{"formula": "bare GaAs(110)", "case": "surface As atom (bonded to 3 Ga, and to Si of the adsorbate; 0.4 Å below the adsorbate-free surface's top heavy atom) beside reacted SiCl4 (split into Cl3Si (on As) and Cl (on Ga)), coverage 0.74 per nm²", "xc": "HSE06 ΔSCF on r2SCAN+rVV10 geometries", "remark": "its lab check passed, but had no case like this; other products may be lower", "As 3d5/2 binding energy shift relative to the substrate peak [eV]": 0.67}